[PBE0-D3(BJ)/SMD//B3LYP-D4] aqueous-phase reaction of HF with SiH₂(NH₂)–NHSiH₃ (hydrogen-rich nitride or polysilazane cluster model) that breaks the Si–N bond, 3 additional explicit water molecules, 1 M etchant, associative mechanism (remark: this method missed its lab check; the change with temperature is unreliable; probably overstates the barrier, as another protonated group would leave first; ωB97M-V's Si-N barriers are far below those from measured etch rates): log10 of the pseudo-first-order Eyring rate constant per bond in s⁻¹ at 80 °C and 1 mol/L etchant = 4.4
[r2SCAN-D4/SMD//B3LYP-D4] Si–O bond cleavage in SiF₃-OB(OH)₃⁻ (borosilicate glass cluster model) by H₃PO₄ in aqueous solution, 3 additional explicit water molecules, 1 M etchant, associative mechanism (remark: this method missed its lab check; the change with temperature is unreliable): log10 of the pseudo-first-order Eyring rate constant per bond in s⁻¹ at 80 °C and 1 mol/L etchant = 8.9, log10 of the pseudo-first-order Eyring rate constant per bond in s⁻¹ at 160 °C and 1 mol/L etchant = 7.7
[PBE0-D3(BJ)/SMD//B3LYP-D4] rupture of the Si–N linkage of the Si(OH)₂-NH moiety in a ring-shaped silicon nitride model cluster, Si(OH)₂NH(SiH₂NH), by H₃PO₄ in water, 3 additional explicit water molecules, 1 M etchant, associative mechanism (remark: this method missed its lab check; the change with temperature is unreliable; rough, as its top isn't a saddle; ωB97M-V's Si-N barriers are far below those from measured etch rates): log10 of the pseudo-first-order Eyring rate constant per bond in s⁻¹ at 80 °C and 1 mol/L etchant = 10.6, log10 of the pseudo-first-order Eyring rate constant per bond in s⁻¹ at 160 °C and 1 mol/L etchant = 9.1
[ωB97M-V/C-PCM//B3LYP-D4] reaction [SiF₃–OB(OH)₃]⁻(aq) + HF₂⁻(aq) (Si–O cleavage, borosilicate glass cluster model), 3 additional explicit water molecules, 1 M etchant, associative mechanism (remark: this method missed its lab check; the change with temperature is unreliable; continuum solvation is poor at so high a charge): log10 of the pseudo-first-order Eyring rate constant per bond in s⁻¹ at 80 °C and 1 mol/L etchant = 5.7
[LC-ωPBE-D3(BJ)/SMD//B3LYP-D4] the aqueous cleavage of the Ge-O bond of Ge(OH)3-OSiH3 (a cluster model of SiGe's oxide) by acetic acid, 3 further explicit waters, etchant at 1 mol/L, associative path (remark: this method missed its lab check; the change with temperature is unreliable): log10 of the pseudo-first-order Eyring rate constant per bond in s⁻¹ at 80 °C and 1 mol/L etchant = 2.9
[PBE0-D3(BJ)/SMD//B3LYP-D4] the aqueous oxidation of the Si-Si bond of SiH3-SiH3 (a cluster model of silicon) by H2O2 with H3O⁺, 3 further explicit waters, etchant at 1 mol/L, its parts already together, one-step oxidation (remark: this method missed its lab check; the change with temperature is unreliable): per-bond log10 TST rate (rate in s⁻¹) for 1 M preassociated etchant at T = 80 °C = -5.5
[PBE0-D3(BJ)/SMD//B3LYP-D4] Si–H bond-breaking reaction of Si(OSiH₃)₃–H, a cluster model for native SiO_x on Si, with NH₂O⁻(aq), 3 additional explicit water molecules, 1 M etchant, associative mechanism (remark: this method missed its lab check; the change with temperature is unreliable): log10 of the pseudo-first-order Eyring rate constant per bond in s⁻¹ at 80 °C and 1 mol/L etchant = 4.4
[r2SCAN-D4/SMD//B3LYP-D4] Si–Si scission by HF₂⁻(aq) at Si(OH)₂-Si in a Si(100) cluster model (edge site, H-terminated Si10 cage), 3 additional explicit water molecules, 1 M etchant, associative mechanism (remark: this method missed its lab check; the change with temperature is unreliable): log10 of the pseudo-first-order Eyring rate constant per bond in s⁻¹ at 80 °C and 1 mol/L etchant = 5.1